Simulation summary

transition-state theory on optB88-vdW//r2SCAN+rVV10 (no better than guessing on published processes) gives the initial uptake of bis(cyclopentadienyl)dimethylhafnium with no inhibitor on bare Cu(111) vs. a-HfO2 (6.7 OH/nm²) (10 Pa precursor partial pressure) (remark: r2SCAN+rVV10 missed its lab check on sticking probabilities; first steps on ideal surfaces, not a film's selectivity; one patch of a glass that a learned potential made; the limits are for a further step that takes 1 s or no time; this approach missed its lab check on selectivity; uptake on Cu(111) may be too high) a lower bound on log10 of the ratio of uptake rates, Cu(111) to HfO2, at 150 °C of -9.4, a lower bound on log10 of the ratio of uptake rates, Cu(111) to HfO2, at 250 °C of -6.0, a lower bound on log10 of the ratio of uptake rates, Cu(111) to HfO2, at 350 °C of -4.7, a maximum log10 ratio of uptake rates, Cu(111) over HfO2, at 150 °C (upper bound) of -4.0, a maximum log10 ratio of uptake rates, Cu(111) over HfO2, at 250 °C (upper bound) of -3.1 and a maximum log10 ratio of uptake rates, Cu(111) over HfO2, at 350 °C (upper bound) of -2.5.